DFT results

Q: What does r²SCAN+rVV10 give for Na5S2Br [P3m1, #156]?
A: The ρ is 2.07 g/cm³, the energy above the convex hull of competing phases is 66 meV atom⁻¹ and the cohesive energy (E_coh) is 3.00 eV per atom.